A sheet of MoSTe (R3m) (5 monolayers) was studied in PBE+D3(BJ), where its theoretical bandgap energy equals 0.0 eV.
Within DFT-LDA, schiavinatoite (BNbO₄) is found to have a theoretical widest band gap in the vicinity of the Fermi level of 2.495 eV and a theoretical HOMO-LUMO energy gap ΔEHL of 2.495 eV.
Within GGA-PBEsol, a P-for-S substitution (PS) in ordered NiSe₀.₅S₀.₅ (P3m1) (substituted fraction x = 1/9) is found to have a DOS near EF (about ±0.4 eV) of 0.673 states/eV per atom.
A Mg-for-In substitution (MgIn) in TlInBi₂ (Pmma) (doped with 25% magnesium) was studied in GGA-PBEsol, where its DOS near EF (about ±0.4 eV) equals 0.492 states/eV per atom.
A sheet of TaSnSe4 (P2/m) (2 layers) was studied in GGA-PBE, where its DOS near EF (about ±0.2 eV) equals 0.394 states/eV per atom.
Within GGA-PBEsol, ordered Na₀.₅Li₀.₅AlSe₂(010) surface (C222₁) (thickness t = 9.6 Å) is found to have a theoretical Eg^dir of 1.173 eV.
MnPtTe₂(101̄0) surface (P3̄m1) (thickness t = 3.7 Å) was studied in GGA-PBE, where its vacuum work function equals 4.5 eV.
A Cu-for-Co substitution (CuCo) in orthorhombic CoP (substituted fraction x = 1/16) was studied in LAK, where its DOS near EF (about ±0.4 eV) equals 0.463 states/eV per atom.